We ran TPSS on Hf₂Ir₂Co₂InPb in P4̄m2, tetragonal and found that its volume is 16.6 Å³/atom.
When BaSrMgS₂I₂ in Cmcm, orthorhombic is calculated with HSE06, the formation energy is -1.94 eV/atom.